Calculated properties

Task: estimate the r²SCAN result for RbMgBO₃ in #198.
Answer: average volume per atom 13.9 Å³ per atom